Computed values

Calculations on NaO5Ta2 [Cmmm] with r2SCAN+rVV10, from the optical spectrum yield a plasma energy of the free electrons of 3.85 eV.

Calculations on C40 TaSi2 [P6222] with r2SCAN+rVV10, from the optical spectrum yield a plasma energy of the free electrons of 3.66 eV. Measurements on TaSi2 (P6222) find a plasma energy of 2.6 eV (optical).